DFT results

When an O vacancy with 2 La in place of 2 Hf beside it near the interface of monoclinic HfO2(001) on amorphous SiO2 (0.7 Å from interface 1 in m-HfO2) is calculated with TASK (remark: one site in one model; one charge is only metastable; the same calculation in HSE06 missed its lab check), the +2/+1 transition energy with respect to the valence-band top of monoclinic HfO2 is -0.24 eV, the +2/0 transition energy with respect to the valence-band top of monoclinic HfO2 is -0.51 eV and the +1/0 transition energy with respect to the valence-band top of monoclinic HfO2 is -0.78 eV.